Task: estimate the r2SCAN+U result for MnCaSr2O6 (space group Pm).
Answer: net magnetic moment μ 0.10 μ_B/atom

Q: What does r2SCAN+U give for CuCrSbO6 (space group P42nm)?
A: The net magnetic moment μ is 0.00 μ_B/atom.

Q: What does r²SCAN give for AgCo6Sc12 (space group Im-3)?
A: The net magnetic moment μ is 0.06 μ_B/atom.

Q: What does r2SCAN+U+rVV10 give for MnCo2CsBr8 (space group R-3)?
A: The net magnetic moment μ is 0.17 μ_B/atom.

Q: What does r²SCAN give for Ca8NiZn2 (space group C2/m)?
A: The net magnetic moment μ is 0.03 μ_B/atom.

Q: What does r2SCAN+U give for PaFeBiO6 (space group Cmm2)?
A: The net magnetic moment μ is 0.00 μ_B/atom.

Q: What does r2SCAN+U give for NiSeO2 (space group Pm)?
A: The net magnetic moment μ is 0.00 μ_B/atom.

Task: estimate the r2SCAN+rVV10 result for RbSe2Br6 (space group C2/c).
Answer: net magnetic moment μ 0.00 μ_B/atom

Q: What does r²SCAN give for RhCoTi6 (space group I4/mmm)?
A: The net magnetic moment μ is 0.00 μ_B/atom.

Q: What does r²SCAN give for Sc2TaCo9 (space group R-3m)?
A: The net magnetic moment μ is 0.98 μ_B/atom.

Task: estimate the r²SCAN result for Al2Ti2Mg (space group P4/mbm).
Answer: net magnetic moment μ 0.00 μ_B/atom

Q: What does r²SCAN give for PtNi8 (space group I4/mmm)?
A: The net magnetic moment μ is 0.72 μ_B/atom.

Q: What does r²SCAN give for Zn4NbHf (space group F-43m)?
A: The net magnetic moment μ is 0.00 μ_B/atom.

Q: What does r2SCAN+U give for Ta2Ce5O12 (space group C2/m)?
A: The net magnetic moment μ is 0.00 μ_B/atom.

Q: What does r²SCAN give for Ga3PdNi4La2 (space group P-4m2)?
A: The net magnetic moment μ is 0.06 μ_B/atom.

Task: estimate the r²SCAN result for Mn2CoTe4 (space group C2/m).
Answer: net magnetic moment μ 1.30 μ_B/atom